{"compound": "amorphous InGaZnO4 of low density (5.24 g/cm³)", "system": "O atom (neighbours Ga at 1.87 Å (which has 4 O), Ga at 1.94 Å (5 O), Zn at 1.99 Å (4 O)), defect-free, quenched sample 2, 1 eV broadening, energy scale calibrated to ZnO's measured peak", "method": "LAK with a full core hole on r2SCAN geometries", "remark": "not checked against measurements; a learned potential made the glass", "peak cross-section of the O K-edge absorption (1st of 4 peaks) [Mb]": 0.86, "peak cross-section of the O K-edge absorption (2nd of 4 peaks) [Mb]": 0.76, "peak cross-section of the O K-edge absorption (3rd of 4 peaks) [Mb]": 0.84, "peak cross-section of the O K-edge absorption (4th of 4 peaks) [Mb]": 0.40}